DFT results

1. Cs2TeO4 in I4/mmm: DFT (r2SCAN) m$_{e}$* 0.73 m_0
2. Ag2Bi2SeSF4 in Amm2: DFT (LDA) (remark: doubtful: it relaxed to a cell whose proportions differ from the given one's by over 8%) m$_{e}$* 0.41 m_0
3. RbMg3ZnPAs2 in Pmm2: DFT (PBEsol) m$_{e}$* 0.22 m_0
4. CdHgZn3S5 in R3m: DFT (PBEsol) m$_{e}$* 0.12 m_0
5. BaPbBO$_{3}$Br in No. 143: DFT (r2SCAN) (remark: doubtful) m$_{e}$* 1.31 m_0
6. SrGe2Br3Cl3 in Cm: r2SCAN+rVV10 (remark: doubtful) m$_{e}$* 0.73 m_0
7. MgIn2Se3S in P1: HLE17 m$_{e}$* 0.28 m_0
8. NaBiS$_{2}$ in No. 160: TASK m$_{e}$* 0.32 m_0
9. ScInAlN$_{3}$ in No. 156: vdW-DF-cx m$_{e}$* 0.53 m_0
10. TiCrSi$_{3}$C$_{5}$ in No. 156: HSEsol m$_{e}$* 0.80 m_0
11. Li2BaSrSb2 in P-3m1: DFT (PBEsol) m$_{e}$* 0.35 m_0
12. AlYO$_{3}$ in No. 11: DFT (r2SCAN) m$_{e}$* 0.48 m_0
13. ordered BaYAgS$_{2}$Te$_{0.5}$Se$_{0.5}$ in No. 38: r2SCAN+D3(BJ)-ATM m$_{e}$* 0.82 m_0
14. ordered InP$_{0.6}$As$_{0.4}$ in No. 119: DFT (r2SCAN) m$_{e}$* 0.04 m_0
15. ordered Sc$_{0.25}$In$_{0.25}$Al$_{0.5}$N in No. 8: HSE12s m$_{e}$* 0.57 m_0
16. Li$_{4}$BaBi$_{2}$ in No. 166: MVS m$_{e}$* 0.41 m_0
17. Ag$_{3}$Au$_{3}$TaNbS$_{8}$ in No. 21: r2SCAN+D3(BJ) m$_{e}$* 0.38 m_0
18. BeZnI$_{4}$ in No. 23: DFT (LDA) m$_{e}$* 0.91 m_0
19. H8PNF2 in F-43m: DFT (PBEsol) m$_{e}$* 0.74 m_0
20. AgTaF6 in R-3m: DFT (PBEsol) m$_{e}$* 0.67 m_0
21. RbKAgAs in No. 11: N12 m$_{e}$* 0.25 m_0
22. YGaSi$_{2}$O$_{7}$ in No. 5: DFT (LDA) m$_{e}$* 0.48 m_0
23. KRbSnCl$_{6}$ in No. 156: DFT (LDA) m$_{e}$* 0.48 m_0
24. ordered PbS$_{0.25}$Se$_{0.75}$ in No. 160: SCAN m$_{e}$* 0.39 m_0
25. KC$_{2}$O$_{2}$ in No. 12: HLE16 (remark: doubtful) m$_{e}$* 6.25 m_0
26. Sc$_{2}$AsPSe$_{6}$Te$_{2}$ in No. 1: vdW-DF-cx m$_{e}$* 0.44 m_0
27. Cs$_{2}$SnHgCl$_{6}$ in No. 148: DFT (PBEsol) (remark: doubtful) m$_{e}$* 0.23 m_0
28. RbCsO in No. 216: LAK m$_{e}$* 0.36 m_0
29. Ag$_{2}$CdHfS$_{2}$Te$_{2}$ in No. 42: optB88-vdW (remark: doubtful) m$_{e}$* 0.68 m_0
30. BaLi$_{2}$Te$_{2}$ in No. 139: DFT (r2SCAN) (remark: doubtful) m$_{e}$* 0.43 m_0
31. ordered GaP$_{0.4}$As$_{0.6}$ in No. 5: DFT (LDA) m$_{e}$* 0.05 m_0
32. ordered Rb$_{1.5}$Na$_{1.5}$As in No. 166: r2SCAN+SOC m$_{e}$* 0.12 m_0